First-principles data

[GGA-PBEsol] UPdSn (space group P63/mmc), (10-10) surface plane, d_slab = 4.3 Å: surface energy γ = 1.4 J/m^2
[GGA-PBEsol] Hf3TiN4 (space group Cmmm), neutral V(Ti) center, 32-atom supercell, referenced to the pure elements (remark: doubtful): defect formation energy = 2.4 eV
[r2SCAN+D3(BJ)-ATM+SOC] SrB2C2 (space group P4/mbm), (100) surface plane, d_slab = 10.8 Å (remark: doubtful: it includes the strain energy of another functional's geometry): surface energy γ = 2.0 J/m^2
[r²SCAN] HfNi4Si2 (space group P42/mnm), Ga substituting for Si, 1 in 8: energy of substitution = 1.1 eV
[sX-LDA] CuO2F2 (space group C2/m), Sn(Cu) center, dopant: Sn, 25%: calculated widest gap in the density of states around E_F = 2.956 eV, calculated E_gap (HOMO-LUMO) = 2.956 eV, net μ_spin per cell = 9 μB, largest atomic spin magnetic moment = 0.909 μB
[LDA] ScGa5Al2N8 (space group Cm), Fe substituting for Ga (site 5 of 5), 1 in 10: net μ_spin per cell = 5 μB, largest atomic spin magnetic moment = 3.914 μB
[r²SCAN] ZrCu3 (space group C2/m), neutral Cu(Zr) center (16-fold site), supercell of 36 atoms, under copper-rich conditions: defect formation energy = -0.1 eV
[BLYP] Mg7Y3Ru (space group P63/mmc), Ni(Ru) center, 1/4 substitution: mean density of states in a window of roughly ±0.4 eV centred on E_F = 0.703 states/eV per atom
[r²SCAN] W4Mo2C3 (space group Cm), neutral V(C) center (site 1 of 2), 27-atom supercell, referenced to the pure elements: defect formation energy = 0.7 eV
[GGA-PBEsol] Ta2NbNi3Al6 (space group Cm), neutral Ta vacancy (next to 7 Al, 5 Ni and 2 Ta), 36-atom cell: mean density of states in a window of roughly ±0.4 eV centred on E_F = 0.649 states/eV per atom
[PET-OMat-S (machine-learned potential)] ScGa4Al3N8 (space group Cm), neutral Al vacancy (site 1 of 3), 32-atom cell, from the pure elements (remark: doubtful: the cell, or its vacuum, may be too small for this result): defect formation energy = 8.0 eV
[MACE-MPA-0 (machine-learned potential)] Sc4Pd2CuIn (space group R-3m): average volume per atom = 19 A^3/atom
[WC] Ba4CaAg (space group P4/mmm), (110) surface plane, d_slab = 11.6 Å: mean density of states in a window of roughly ±0.2 eV centred on E_F = 1.127 states/eV per atom
[r²SCAN] RbO8 (space group C2/m): calculated band gap = 0.0 eV
[r²SCAN] ferroelectric LiNbO3, Ga(Nb) center, 1/8 substitution: calculated widest gap in the density of states around E_F = 2.738 eV, calculated E_gap (HOMO-LUMO) = 0.738 eV [lab value: undoped LiNbO3 (R3c): band gap 4.0 eV (approximate value)]
[GGA-PBEsol] LaMnAl3 (space group Pm-3m): incompressibility = 92 GPa
[BEEF-vdW] Ti6RhCu (space group I4/mmm), (100) surface plane, d_slab = 10.6 Å (remark: doubtful: it includes the strain energy of another functional's geometry): surface energy γ = 1.9 J/m^2
[HSE] Sr2FePbO6 (space group P21/c), neutral H(i) center, 40 atoms/cell (remark: not the ground state): mean density of states in a window of roughly ±0.4 eV centred on E_F = 0.061 states/eV per atom, near-E_F spin polarization = 99.99 %, net μ_spin per cell = 17 μB, largest atomic spin magnetic moment = 3.947 μB
[r²SCAN] SrPd2Ga (space group P63/mmc): mean density of states in a window of roughly ±0.4 eV centred on E_F = 0.435 states/eV per atom
[HSE] SrGaF5 (space group C2/c): cell parameter a = 9.287 Å, b = 6.695 Å, unit-cell edge length c = 7.831 Å, ρ = 3.797 g cm⁻³, mean nearest-neighbor separation = 1.958 Å, β angle of the conventional unit cell = 115.0 deg
[PET-OMat-S (machine-learned potential)] Cs2CdPb (space group Cmcm): average volume per atom = 50 A^3/atom
[HSE12s] Ta5Ga3 (space group I4/mcm), (101) surface, 11.3 Å film: mean density of states in a window of roughly ±0.2 eV centred on E_F = 0.606 states/eV per atom
[r²SCAN] Ge5Si (space group C2/m), (100) surface plane, H-capped slab of thickness 11.9 Å: electron affinity χ = 3.3 eV
[HLE16] LaScNiS3 (space group P21/m), (010) surface, 3.7 Å film: electron affinity χ = 5.4 eV
[r²SCAN] NbSn2 (space group I4/mcm), (101) surface plane, d_slab = 8.6 Å: surface energy γ = 1.0 J/m^2
[r²SCAN] Sc3TiPd4 (space group Fmmm): average volume per atom = 17 A^3/atom
[GGA-PBEsol] Mg14MnBi (space group P-6m2), neutral V(Mg) center (next to 12 Mg), 32-atom supercell, referenced to the pure elements (remark: doubtful): defect formation energy = 0.8 eV
[GGA-PBEsol] Sr3AlO4H (space group I4/mcm), neutral Al vacancy, 36-atom cell, from the pure elements: defect formation energy = 11.8 eV
[optB88-vdW] CaTi2O4 (space group Cmcm), Re(Ti) center, 1/12 substitution (remark: doubtful: it includes the strain energy of another functional's geometry): energy of substitution = 5.4 eV
[PET-OMat-S (machine-learned potential)] Fe2Pt3Al (space group Cmmm): average volume per atom = 14 A^3/atom
[HSE] Sc2In2S (space group R-3m), (11-20) surface plane, d_slab = 3.5 Å (remark: doubtful: it includes the strain energy of another functional's geometry): surface energy γ = 0.9 J/m^2
[HSE] CdZn4S2Se3 (space group R3m), (11-20) surface plane, d_slab = 4.0 Å: electron affinity χ = 3.2 eV